First-principles data

When Cr₄Ru in I4/m, no. 87 (-2% biaxial strain parallel to (100)) is calculated with PBEsol+DMFT, the largest lasting moment of a d shell in the paramagnet is 0.207 μB, the largest instantaneous moment of a d shell is 1.952 μB and the mass enhancement of the quasiparticles is 1.263. When Rb₂MnFeC₆N₆ in Fm3̄m, no. 225 (+1% uniaxial strain parallel to [111]) is calculated with PBEsol+DMFT, the largest lasting moment of a d shell in the paramagnet is 1.325 μB and the largest instantaneous moment of a d shell is 1.790 μB. When HfMoNb in I4mm, no. 107 is calculated with PBEsol+DMFT, the largest lasting moment of a d shell in the paramagnet is 0.146 μB, the largest instantaneous moment of a d shell is 1.738 μB and the mass enhancement of the quasiparticles is 1.089. We ran PBEsol+DMFT on IrCo2CuAl4 in R-3m and found that its largest lasting moment of a d shell in the paramagnet is 0.290 μB, its largest instantaneous moment of a d shell is 1.344 μB and its mass enhancement of the quasiparticles is 1.395. We ran PBEsol+DMFT on IrCo in Pm-3m (on the lattice of IrAl) and found that its largest lasting moment of a d shell in the paramagnet is 1.094 μB, its largest instantaneous moment of a d shell is 1.742 μB and its mass enhancement of the quasiparticles is 2.470. We ran PBEsol+DMFT on Ba2LaRuO6 in R-3 (-0.8% uniaxial strain along [1-100]) and found that its largest lasting moment of a d shell in the paramagnet is 2.383 μB and its largest instantaneous moment of a d shell is 2.697 μB. We ran PBEsol+DMFT on W₂VSe₄Te₂ in P3m1, no. 156 and found that its largest lasting moment of a d shell in the paramagnet is 0.882 μB, its largest instantaneous moment of a d shell is 2.072 μB and its mass enhancement of the quasiparticles is 1.716. When hexagonal strontium nickelate (+0.8% biaxial strain parallel to (112̄0)) is calculated with PBEsol+DMFT, the largest lasting moment of a d shell in the paramagnet is 0.000 μB and the largest instantaneous moment of a d shell is 1.177 μB. We ran PBEsol+DMFT on FeMn₃Ni₃ in R3m, no. 160 and found that its largest lasting moment of a d shell in the paramagnet is 0.584 μB, its largest instantaneous moment of a d shell is 2.145 μB and its mass enhancement of the quasiparticles is 1.703. When ScMnPd₂ in P4/mmm, no. 123 is calculated with PBEsol+DMFT, the largest lasting moment of a d shell in the paramagnet is 3.637 μB and the largest instantaneous moment of a d shell is 3.747 μB. We ran PBEsol+DMFT on Hf8Co4As3P in Cm and found that its largest lasting moment of a d shell in the paramagnet is 0.127 μB, its largest instantaneous moment of a d shell is 1.438 μB and its mass enhancement of the quasiparticles is 1.123. We ran PBEsol+DMFT on LaNiSb₂ in P4/nmm, no. 129 and found that its largest lasting moment of a d shell in the paramagnet is 0.079 μB, its largest instantaneous moment of a d shell is 0.956 μB and its mass enhancement of the quasiparticles is 1.199. When TiAu₄Zn₃ in Cmmm, no. 65 is calculated with PBEsol+DMFT, the largest lasting moment of a d shell in the paramagnet is 0.362 μB, the largest instantaneous moment of a d shell is 1.687 μB and the mass enhancement of the quasiparticles is 1.223. We ran PBEsol+DMFT on Mo₃Co₄Sn₂ in P3̄m1, no. 164 and found that its largest lasting moment of a d shell in the paramagnet is 0.889 μB, its largest instantaneous moment of a d shell is 1.833 μB and its mass enhancement of the quasiparticles is 2.088. When Ti₄O₅ in I4/m, no. 87 is calculated with PBEsol+DMFT, the largest lasting moment of a d shell in the paramagnet is 0.182 μB, the largest instantaneous moment of a d shell is 1.435 μB and the mass enhancement of the quasiparticles is 1.365. When Ta4V3 in P6/mmm is calculated with PBEsol+DMFT, the largest lasting moment of a d shell in the paramagnet is 0.196 μB, the largest instantaneous moment of a d shell is 1.861 μB and the mass enhancement of the quasiparticles is 1.131.